DFT results

trimethylsilyl-passivated SiO2 (101) surface (α-cristobalite model) with 2.4 ≡Si-O-SiMe3 and 2.4 OH per nm², etch step (*O)Si(CH3)3 + HCl(g) → *OH + SiCl(CH3)3(g) (HCl breaking the last Si-O back bond), 1.63 nm^2 surface supercell / r2SCAN+rVV10 (remark: this method missed its lab check on barriers) / activation barrier (from the adsorbed state) 1.74 eV / transition-state energy (relative to the separated reactants) 1.26 eV / reverse barrier (from the adsorbed products) 1.74 eV
otherwise hydrogen-terminated Si(001) 2x1 surface with rebonded SB-type steps, reaction SiH4(g) → SiH3* + H* (dissociative adsorption) at the two atoms of the upper terrace's last dimer (bare Si and bare Si), periodic surface cell, 4.73 nm² / rev-vdW-DF2//r2SCAN+rVV10 (remark: r2SCAN+rVV10 missed its lab check on barriers) / activation barrier (from the adsorbed state) 0.27 eV / transition-state energy (relative to the separated reactants) 0.03 eV / reverse barrier 2.10 eV / overall barrier (largest rise from any state to a later one) 0.27 eV